r²SCAN+rVV10 predicts that the BeCd4Se5 (1 3 2) surface (space group I-4, no. 82) (Se termination above Cd4BeSe3) has a mean surface energy of 0.50 J/m² and a mean tensile surface stress averaged over directions of 0.3 N/m. r²SCAN predicts that the LaNi2Si2 (0 0 1) surface (space group I4/mmm, no. 139) (Si termination above 2 Ni and, on the other side, La termination above Si) has a mean surface energy of 1.47 J/m² and a mean tensile surface stress averaged over directions of 0.9 N/m.